Compound; Symmetry; System; Functional; DFT (RPBE) adsorption energy for F* [eV]
NbGeSb; P4/nmm; (001) surface, slab: large; RPBE; -0.083
WSi; No. 129; (001) surface, slab: large; RPBE; -1.51